| compound | system | functional | remark | ΔG(TS3, Si–N cleavage) vs. separated reactants at 25 °C [kJ/mol] | ΔGPC relative to isolated reactants (T = 25 °C) [kJ/mol] |
|---|---|---|---|---|---|
| silicon nitride wet-etch step in which water, aided by NH₃, cleaves the Si-N bond of the model cluster Si(NHSiH₃)(NH₂)₂-NH₂ in aqueous solution | 3 further explicit waters, etchant at 1 mol/L, associative path | ωB97M-V/SMD//B3LYP-D4 | this method missed its lab check | 3.7 | -40.3 |